Simulation summary

We ran MACE-MPA-0 (machine-learned potential) on BeCd3O4 (I-42m, no. 121) and found that its volume is 13.6 Å³/atom.
We ran DFT (LDA) on Cs2Pb2STe2 (C2/m, no. 12) (remark: doubtful: it relaxed to a cell whose proportions differ from the given one's by over 8%) and found that its volume is 39.6 Å³/atom.
When BaHBrCl (Pm, no. 6) is calculated with WC, the volume is 25.5 Å³/atom.
We ran r2SCAN+D3(BJ) on Cs2SeI4 (I4/mmm) (-2.4% biaxial strain in the (001) plane) and found that its volume is 49.2 Å³/atom.
When MgAl4 (I4/m) is calculated with r2SCAN+D4, the volume is 16.9 Å³/atom.
We ran SevenNet-l3i5 (machine-learned potential) on TaMo2C3 (P-6m2, no. 187) and found that its volume is 10.8 Å³/atom.
We ran HISS on Ni5AuPd2 (Cmmm, no. 65) and found that its volume is 13.7 Å³/atom.
We ran DFT-PBEsol on Al2BP3 (P3m1, no. 156) and found that its volume is 17.5 Å³/atom.